Computed values

With HSE06 on r²SCAN geometries, we obtain for an O atom (bonded to 1 Ga and 2 Zn; 1.81 Å from the defect) at interstitial H (charge -1; as a hydroxyl; nearest metals Zn at 2.4 Å, Zn at 2.4 Å, In at 2.7 Å, In at 2.7 Å and Ga at 2.7 Å) in amorphous mixed oxide of indium, gallium and zinc in the atomic proportions 5:1:3 (remark: such values missed their lab check; a learned potential made the glass; it may ionize in a larger cell; metals trap two of the electrons, and in HSE06 such forms are almost never as stable as charge +1) a ¹⁷O C_Q of 4.94 MHz.

Calculations on platinum adatom on free-standing single-layer 1T-SnS2 with r²SCAN+rVV10 + SOC (remark: such values missed their lab check) yield a (2+/+) charge transition level above the VBM of -0.26 eV, a (2+/+) charge transition level below the CBM of 2.22 eV, a charge-state transition energy E(+2/+1) on the absolute vacuum scale of -7.37 eV, a (+/0) charge transition level above the VBM of 0.77 eV, a (+/0) charge transition level below the CBM of 1.19 eV and a charge-state transition energy E(+1/0) on the absolute vacuum scale of -6.34 eV.

With LAK on r²SCAN geometries, we obtain for an O atom (bonded to 2 In and 1 Ga; 3.81 Å from the defect) at an O vacancy (charge +2; the missing O was bonded to 2 In and 1 Ga; nearest metals Ga at 2.4 Å, In at 2.6 Å, Ga at 3.2 Å, In at 3.3 Å and Zn at 3.4 Å) in amorphous mixed oxide of indium, gallium and zinc in the atomic proportions 3:1:2 (remark: such values missed their lab check; a learned potential made the glass; the sign means little, as η is near 1) a ¹⁷O C_Q of 5.32 MHz.

With r²SCAN+rVV10 on rescaled rev-vdW-DF2 geometries, we obtain for Br substituting for one Co atom 4.0 Å beneath the (0001) surface of ferromagnetic Co (remark: the same calculation in rev-vdW-DF2 missed its lab check on pure metals) a substitutional defect formation energy E_f (Br source: gaseous HBr − ½ H2, Co sink: ferromagnetic solid Co) of 3.42 eV.

Calculations on the reaction Si-O + HF → Si-F + H-O of one molecule with one Si-O bond in vitreous Hf2Si2O5N2 (product state for one representative 1.63 Å bond, attacked Si coordinated to 1 O and 3 N, leaving O coordinated to 2 Si at 132° to that bond) with r²SCAN+rVV10 (remark: a learned potential made the glass; the molecule splits at another bond first; the attacked bond doesn't fully break) yield a partial charge of the attacked silicon from Bader analysis of 3.18 e, a QTAIM charge of the leaving O atom of -1.57 e, a Bader charge on the F atom of the molecule of -0.88 e and an atoms-in-molecules (AIM) net charge of the transferred hydrogen of 0.68 e.

With transition-state theory on RPBE with r²SCAN+rVV10's prefactor, we obtain for a single Ag adatom at a close-packed step of Mo(110) (remark: the same calculation in r2SCAN+rVV10 missed its lab check on barriers) an interlayer mass-transport rate per path, hopping mechanism, downward, at 25 °C of 4.3e+06 s⁻¹, an interlayer mass-transport rate per path, hopping mechanism, downward, at 100 °C of 4.9e+07 s⁻¹, an interlayer mass-transport rate per path, hopping mechanism, downward, at 250 °C of 7.9e+08 s⁻¹ and an interlayer mass-transport rate per path, hopping mechanism, downward, at 400 °C of 3.7e+09 s⁻¹.

With RPBE//rev-vdW-DF2, we obtain for the reaction CHCHC(C)O* → CCHC(C)O* + H* on Ru(10-15) (remark: not checked against measurements) a Δ_rE for separately adsorbed species of -0.39 eV.

Calculations on an O atom (bonded to 2 In and 2 Ga; 3.65 Å from the defect) at an O vacancy holding two H (charge +2; as one H on metal and a hydroxyl; the missing O was bonded to 4 In; nearest metals In at 2.1 Å, In at 2.2 Å, In at 2.3 Å, In at 2.6 Å and In at 3.6 Å) in amorphous In-Ga oxide (In:Ga = 2:1) with HSE06 on r²SCAN geometries (remark: such values missed their lab check; a learned potential made the glass) yield a ¹⁷O C_Q of -2.55 MHz.

With LAK on r²SCAN geometries, we obtain for an O atom (of a hydroxyl; neighbours In at 2.13 Å (which has 6 O), In at 2.42 Å (5 O), In at 2.50 Å (6 O), In at 2.62 Å (5 O); H at 1.014 Å; 1.01 Å from the defect) at interstitial H (charge -1; as a hydroxyl; nearest metals In at 2.5 Å, In at 2.6 Å, In at 2.6 Å, In at 2.7 Å and In at 3.0 Å) in a-In-Zn-O (cation ratio In:Zn = 5:1) (remark: such values missed their lab check; a learned potential made the glass; it may ionize in a larger cell; metals trap two of the electrons, and in HSE06 such forms are almost never as stable as charge +1; includes a lasting rearrangement of the glass) a ¹⁷O C_Q of -4.26 MHz and an EFG asymmetry parameter η of 0.11.

Calculations on the complexation reaction [ZrF3(OH)(H2O)4] + HF ⇌ [ZrF4(H2O)4] + H2O in aqueous medium with r²SCAN-D4/SMD//B3LYP-D4 with 12 explicit outer waters (remark: not checked against measurements, and ωB97M-V/SMD's mean absolute error on binding constants is 1.8 log units) yield a log K at 25 °C of 7.8.

Calculations on IrNb (Pmma, no. 51) (crystal structure from r²SCAN, cell edges b, c, a in order of increasing length) with LAK + Boltzmann transport with a constant relaxation time (remark: the same calculation in r2SCAN missed its lab check on Hall coefficients for a constant mean free path) yield a weak-field ordinary Hall coefficient at 295 K with the magnetic field along the a axis of 1.28 ×10⁻¹⁰ m³/C, an ordinary Hall coefficient R_0 at 295 K in a weak field parallel to b (negative for electron-like carriers) of 1.51 ×10⁻¹⁰ m³/C, an ordinary Hall coefficient R_0 in the low-field limit (T = 295 K, H ∥ c, negative for electrons) of 0.757 ×10⁻¹⁰ m³/C and a low-field ordinary Hall constant at 295 K, averaged over field directions (positive if hole-like) of 1.18 ×10⁻¹⁰ m³/C.

Calculations on a Si dangling bond back-bonded to three N atoms near the interface of Si3N4 on the polar faces of Al0.25Ga0.75N (Al0.25Ga0.75N(000-1)/a-Si3N4, N face, interface 2, distance 5.1 Å into a-Si3N4) with hybrid DFT (HSE06) (remark: one site in one model; the glass itself may hold the carrier; this method missed its lab check) yield a defect level above the Al0.25Ga0.75N VBM for a change of charge from 0 to -1 with atoms frozen in the initial-state geometry of 4.24 eV, a Franck-Condon relaxation energy in charge state -1 after the vertical transition from 0 of 1.07 eV, a defect level above the Al0.25Ga0.75N VBM for a change of charge from -1 to 0 with atoms frozen in the initial-state geometry of 2.08 eV, a Franck-Condon relaxation energy in charge state 0 after the vertical transition from -1 of 1.09 eV and an offset ΔQ of the potential energy minima in the configuration coordinate diagram, 0/-1 of 1.8 amu^½ Å.

With HSE06//r²SCAN+rVV10, we obtain for the reaction F(g) → F(surface) on F-covered Ge(100) at 15.6 F atoms/nm², starting from the clean p(2×2) buckled-dimer surface (surface unit cell of 1.28 nm²) (remark: r2SCAN+rVV10 missed its lab check on metals; a rebuilt layer, which a real surface needn't reach) a cumulative average reaction energy up to this coverage, starting from zero of -4.13 eV.

With r²SCAN with HSE06 band edges, we obtain for an As_{O} center in disilicon dinitride oxide (Si2ON2) (Cmc21, no. 36) (remark: this method missed its lab check on levels) a no-phonon line energy for electron trapping by the defect in charge state 0 of 3.37 eV, a lattice reorganization energy λ (e⁻ capture, initial q = 0) of 0.92 eV, a mean phonon energy E_ph for capture of an electron by the 0 charge state of 71 meV, a classical ΔE_b for nonradiative electron capture at charge 0 of 1.62 eV and a FWHM at 300 K of the luminescence from electron capture by a centre of charge 0 of 0.64 eV.

Calculations on the (331) face of platinum dialuminide (PtAl2) (Fm-3m, no. 225) (outer planes as cut: Al/Al/Pt/Al at depths of 0.0/0.7/1.0/1.4 Å) with RPBE//rev-vdW-DF2 (remark: not checked against measurements; the surface reconstructs far from this termination) yield an E_vac − E_F of 4.01 eV.

Calculations on a Ga atom (bonded to 4 O; 2.46 Å from the defect) at interstitial H (charge -1; as H on metal; nearest metals Ga at 1.6 Å, Ga at 2.2 Å, Ga at 2.5 Å, Ga at 2.6 Å and Ga at 3.2 Å) in amorphous-phase Ga2O3 with HSE06 on r²SCAN geometries (remark: such values missed their lab check; a learned potential made the glass; usually not the lowest form at this charge; includes a lasting rearrangement of the glass) yield a ⁷¹Ga quadrupolar coupling constant C_Q of 24.2 MHz.

Calculations on a loss peak (mostly the N-H stretch of hydrogen-bonded NH2 bonded to two Si; the lower in wavenumber of 2 such) in the infrared difference spectrum (after less before, reacting groups only, field normal to the surface, 20 cm-1 line width) of the step N-MoCl4* + NH3 → N-MoCl3(NH2)* + HCl (earlier: MoCl5 binds at N-H and loses Cl as HCl; one surface proton had also moved) on NH2/NH-terminated β-Si3N4(0001) (6.0 NH2 nm⁻², 6.0 NH nm⁻²) (1.5 nm² supercell) with r²SCAN+rVV10 (remark: not checked against measurements; the product may have lower forms) yield an I_IR lost per cell (one line of equal height) of 15 km/mol.

With transition-state theory on r²SCAN+rVV10, we obtain for the reaction [C4H9O3P]H* + HfCp(NMe2)3 → [C4H9O3P]Hf(C5H5)(NMe2)2* + HNMe2 (HfCp(NMe2)3 = (cyclopentadienyl)tris(dimethylamido)hafnium) at a full inhibitor layer of butylphosphonic acid (bound by BuPO3H2 + OH* → PC4H10O3* + H2O; 3.3 per nm²), less one molecule per cell, on amorphous HfO2 with 6.7 OH per nm² (1.19 nm² cell, gas at 10 Pa) (remark: not checked against measurements; from a constrained structure, not a true saddle; one patch of a glass that a learned potential made; with estimated vibrations) a lg(A/s⁻¹) for the forward reaction of the adsorbed reactant, T = 250 °C of 8.1 and a log10 of the rate constant from the adsorbed state in s⁻¹ at 250 °C of 4.2.

Calculations on the elementary step Co(CH2CHCH2)* → Co(CH2CHCH)* + H* on CoSi(100) (Co/Si termination, Si precoverage 15.4 nm⁻²) (1.17 nm² surface supercell) with r²SCAN+rVV10//rev-vdW-DF2 (remark: this method puts whole depositions too far uphill; the surface itself rearranges; the layer rearranges into a higher form than its reference, and a lower one may exist; the slab's lower magnetic state isn't used) yield a Δ_rE for separately adsorbed species of -0.18 eV.

With HSE06 on r²SCAN+rVV10 geometries, we obtain for polar orthorhombic Hf0.5Zr0.5O2 (space group 29) with a cation-site Ce fraction of 6.25% ((111)-oriented film at +1% epitaxial strain, biaxial, one Hf15Zr15Ce2O64 special quasirandom structure, uniform switching through the t-phase) a calculated electronic band gap (at the transition state) of 4.12 eV.

With r²SCAN+rVV10//rev-vdW-DF2, we obtain for the reaction CH2C(C)N* → CH2CC* + N* on Si-terminated hexagonal MoSi2(10-11) (remark: the same calculation in rev-vdW-DF2 missed its lab check) an activation energy (E_a) relative to the adsorbed reactant state of 1.59 eV.

Calculations on the reaction 1/2 [NiCl2]2(g) + 5/4 Si2H6(g) → NiSi2(s) + 1/2 SiCl4(g) + 15/4 H2(g) with ωB97M(2) with measured sublimation enthalpies and rev-vdW-DF2's formation energy of the solid (remark: the same calculation in ωB97M-V missed its lab check) yield a reaction enthalpy ΔH at T = 298 K of -3.61 eV.

Calculations on an O atom (bonded to 2 Ga and 2 Zn; 2.96 Å from the defect) at interstitial H (charge -1; as H on metal; nearest metals Zn at 1.7 Å, In at 1.9 Å, Zn at 2.8 Å, Zn at 2.9 Å and Zn at 3.2 Å) in amorphous mixed oxide of indium, gallium and zinc in the atomic proportions 1:3:6 with LAK on r²SCAN geometries (remark: such values missed their lab check; a learned potential made the glass; usually not the lowest form at this charge) yield a ¹⁷O C_Q of 2.64 MHz.

With DFT (r2SCAN), we obtain for an O atom (bonded to 1 In, 1 Ga and 2 Zn; 2.71 Å from the defect) at an O vacancy (charge 0; the missing O was bonded to 1 In, 1 Ga and 2 Zn; nearest metals Ga at 1.7 Å, In at 1.8 Å, Zn at 2.5 Å, Zn at 2.6 Å and Ga at 3.4 Å) in amorphous InGaZnO4 quenched at 270 K/ps (remark: not checked against measurements; a learned potential made the glass; with the core hole its sign may differ) an initial-state ΔBE(O 1s) vs. the O mean in the defect-free film of 0.90 eV and a ΔE_B(O 1s, initial state) with respect to the same site in the defect-free cell of 0.06 eV.